Computed values

* a-Al2O3 (7.2 OH/nm²), reaction C2F3O2* + H2 → CF3COOH + H* at a full inhibitor layer of CF3COOH (bound by CF3COOH + OH* → C2O2F3* + H2O; 3.6 per nm²), supercell area 1.11 nm², p_gas = 10 Pa: transition-state theory on ωB97M-V//r2SCAN+rVV10 (remark: r2SCAN+rVV10 missed its lab check on layers' densities and losses; one patch of a glass that a learned potential made; the loss may only thin the layer; the slab has a lower form) lg(r_net / s⁻¹) per site, competing pathways excluded, T = 150 °C -20.5, lg(r_net / s⁻¹) per site, competing pathways excluded, T = 250 °C -16.0, lg(r_net / s⁻¹) per site, competing pathways excluded, T = 350 °C -13.0, lg(r_net / s⁻¹) per site, competing pathways excluded, T = 450 °C -10.9
* Y-doped wurtzite AlN with Y on 50% of cation sites, σ = 0, single SQS configuration, Al24Y24N48: HSE06 static k value perpendicular to the c-axis at fixed strain 11.43, ε_∥(0) for E ∥ c at fixed strain 16.43
* CCHCH2CCCH2CH2CO* dissociation to CCHCHCCCH2CH2CO* + H* at the (211) surface of iridium: RPBE//rev-vdW-DF2 forward barrier E_a,fwd, referenced to the adsorbed reactant 0.88 eV
* gas-phase reaction Cu(P(CH3)3)(acac) → Cu(P(CH3)3) + acac, acac: acetylacetonate: CCSD(T)//PBE0-D3(BJ) (remark: not checked against measurements) reaction enthalpy at 298 K 440.8 kJ/mol
* gas-phase negative ion formation via e⁻ + RuI2 → RuI + I⁻: B2GP-PLYP-D3(BJ)//ωB97X-D3(BJ) (remark: not checked against measurements) minimum energy thermochemically required for the reaction at 0 K -0.19 eV
* porous OSG low-k dielectric (SiCOH) with Si:CH3 = 3:2 (represented by Si27C18O45H54), reaction Si-CH3 + HCl → Si-Cl + CH4 of one molecule with one Si-CH3 bond, a single typical 1.84 Å bond between the attacked Si (bound to 3 O, 1 C) and the leaving C (bound to 3 H, 1 Si, angles to the bond 111°, 111°, 112°): r2SCAN+rVV10 (remark: barely checked against measurements; the glass is a bond-switching model; probably about 0.2 eV too low, to judge by coupled cluster on molecules) energy of the transition state with respect to the separated reactants (free molecule and glass) 1.66 eV, energy barrier relative to the most stable pre-reaction complex at the bond 1.99 eV
* germanium-doped InAs (F-43m) with a dopant concentration of 5.6×10²⁰ atoms/cm³ (3.12% of the arsenic replaced), ordered neutral dopants, r2SCAN+rVV10 lattice parameters of the pristine host, spin-orbit coupling neglected: LAK on r2SCAN geometries (remark: not checked against measurements) dopant-induced VB edge shift (host-core reference) 0.122 eV, spectral weight retained by the valence band edge 92 %, percentage contribution of germanium to the valence band maximum (VBM) 7.1 %, conduction-band shift ΔE_c relative to the undoped crystal, aligned at the host cores 0.075 eV, spectral weight P_Km(k) of the conduction band edge state 99 %, germanium character of the conduction band edge 1.4 %
* P-substituted 2H-WS2 (P63/mmc, 6.25% of the S sublattice, 2.3×10²¹ dopants/cm³), bulk layered compound, periodic impurities in the neutral charge state, lattice vectors from r2SCAN+rVV10 before doping, SOC off: HSE06 on r2SCAN+rVV10 geometries (remark: not checked against measurements) free holes per dopant 1, calculated E_C − E_V of the undoped host 1.576 eV